{"formula": "Fe5Co2Al7", "sg": "P4/mmm", "xc": "r2SCAN+DMFT at 600 K with a fixed double counting", "magnetic ions' share of the states at the poorer edge of the gap by DMFT, taken as 0 if there is no gap or a wide band sets it [%]": 0.00}
{"formula": "MgFe2Ni3Sb3", "sg": "Imm2", "case": "double counting: fixed, bands: r2scan, kelvin: 600", "xc": "r2SCAN+DMFT at 600 K with a fixed double counting", "magnetic ions' share of the states at the poorer edge of the gap by DMFT, taken as 0 if there is no gap or a wide band sets it [%]": 0.00, "mean lasting moment of the Fe atoms by DMFT [μB]": 2.69}
{"formula": "SrNi5", "sg": "P6/mmm", "case": "double counting: fixed, kelvin: 600", "xc": "r2SCAN+DMFT at 600 K with a fixed double counting", "magnetic ions' share of the states at the poorer edge of the gap by DMFT, taken as 0 if there is no gap or a wide band sets it [%]": 0.00}
{"formula": "MnPd5Pt3", "sg": "P31m", "case": "double counting: fixed, bands: r2scan, kelvin: 600", "xc": "r2SCAN+DMFT at 600 K with a fixed double counting", "magnetic ions' share of the states at the poorer edge of the gap by DMFT, taken as 0 if there is no gap or a wide band sets it [%]": 0.00, "mean lasting moment of the Mn atoms by DMFT [μB]": 4.10}
{"formula": "Fe7Pd4Ga", "sg": "P-3m1", "case": "double counting: fixed, bands: pbesol, kelvin: 600", "xc": "PBEsol+DMFT at 600 K with a fixed double counting", "magnetic ions' share of the states at the poorer edge of the gap by DMFT, taken as 0 if there is no gap or a wide band sets it [%]": 0.00, "mean lasting moment of the Fe atoms by DMFT [μB]": 2.46}
{"formula": "V2Mn3Ge", "sg": "P6_3/mmc", "xc": "r2SCAN+DMFT at 600 K with a fixed double counting", "magnetic ions' share of the states at the poorer edge of the gap by DMFT, taken as 0 if there is no gap or a wide band sets it [%]": 0.00}
{"formula": "NiPd2Ag", "sg": "P4/mmm", "case": "double counting: fixed, bands: pbesol, kelvin: 600", "xc": "PBEsol+DMFT at 600 K with a fixed double counting", "magnetic ions' share of the states at the poorer edge of the gap by DMFT, taken as 0 if there is no gap or a wide band sets it [%]": 0.00}
{"formula": "Co2VGa", "sg": "Fm-3m", "case": "double counting: fixed, kelvin: 600", "xc": "PBEsol+DMFT at 600 K with a fixed double counting", "magnetic ions' share of the states at the poorer edge of the gap by DMFT, taken as 0 if there is no gap or a wide band sets it [%]": 0.00}